Calculated properties

HgCd4Se2Te3 in R3m, #160, constrained to the HgZn4Se2Te3 lattice by HSE06 -> calculated band-gap energy 1.02 eV
WPtRu in P4/nmm, #129, constrained to the WPtCu lattice by HISS+SOC -> calculated band-gap energy 0.00 eV
lithium niobate-type ZnGeO3 by mBEEF -> calculated band-gap energy 2.25 eV
TiMoP2 in P-3m1 by HSE06 -> calculated band-gap energy 0.00 eV